Calculated properties

Compound; Space group; Functional; Result
Hf₂Zr₂C₃As; R3̄m, #166; PET-MAD-S 1.6 (machine-learned potential); "elastic constant C44 144.8 GPa; Poisson's ratio (Hill average) 0.213; longitudinal speed of sound in a polycrystal 6.199 km/s; transverse speed of sound in a polycrystal 3.741 km/s; elastic Debye temperature 505.6 K"
GaAl₂NP₂; I4̄m2, #119; PET-OMAD-S (machine-learned potential); elastic constant C44 72.65 GPa